* 4H-SiC, cadmium substituting for silicon, 4H polytype, charge +1, spin 3/2, on the hexagonal site of Si, about C3v symmetry, nucleus: C with 3 Si at 1.86 Å and 1 Cd at 2.18 Å, with the most spin, mean of 4 alike: PBEsol on HSE06 geometries isotropic ¹³C hyperfine coupling a 7.51 MHz, axial ¹³C hyperfine coupling b (A∥ = a + 2b) 9.34 MHz, net spin on the atom (in its Voronoi cell) 0.347 electrons
* C (Fd-3m), Sn on C's site next to a vacancy of C, charge -1, spin 1/2, about C2h symmetry, nucleus: C with 4 C at 1.52 to 1.55 Å, 2.4 Å from the atom with the most spin, mean of 4 alike: r2SCAN on HSE06 geometries (remark: in a test radical the isotropic part was over 25% off the all-electron value) isotropic ¹³C hyperfine coupling a 9.96 MHz, axial ¹³C hyperfine coupling b (A∥ = a + 2b) 1.90 MHz